DFT results

amorphous In-Ga oxide (In:Ga = 1:5), Ga atom (neighbours O at 1.86, 1.89 and 1.90 Å; H at 1.54 Å; nearest metal Ga at 3.09 Å; 1.54 Å from the defect) at an O vacancy holding one H (charge -1; as H on metal; the missing O was bonded to 3 Ga; nearest metals Ga at 1.7 Å, Ga at 1.8 Å, Ga at 2.2 Å, In at 3.2 Å and Ga at 3.4 Å) by DFT (r2SCAN) (remark: not checked against measurements; a learned potential made the glass; metals trap two of the electrons, and in HSE06 such forms are almost never as stable as charge +1; without the cell's charged background, about 0.2 eV higher per unit of positive charge; with the core hole its sign may differ) → Ga 1s binding energy shift in the initial-state approximation, relative to the Ga mean in the pristine film 0.38 eV, initial-state Ga 1s core-level binding energy shift relative to the same atom in the defect-free structure 0.53 eV